We ran one-shot HSE06 on r2SCAN+rVV10 orbitals and geometries on a free-standing brookite TiO2(001) slab with 6 cation layers (indexed on a 9.2 × 5.4 × 5.1 Å cell, with 5 HF taken up on each face per 50 Å² cell) (remark: not checked against measurements; these methods wrongly put other TiO2 phases below rutile) and found that its energy relative to the bulk rutile (P42/mnm) phase and free HF at 0 K is -307.0 meV per cation and its energy of the crystal that it was cut from relative to the bulk rutile (P42/mnm) phase is -42.7 meV per cation.